According to SevenNet-0 (machine-learned potential), MoRh6Ta (No. 187) has an elastic constant C44 of 50.49 GPa, a Poisson's ratio (Hill) of 0.392, a longitudinal wave velocity of the polycrystalline aggregate of 5.065 km/s, a shear sound speed (polycrystalline) of 2.132 km/s and a Debye temperature from elastic wave velocities of 292.9 K.
According to PBEsol, Al2CaSe4 (No. 97) has a formation energy from the elements of -1.17 eV per atom.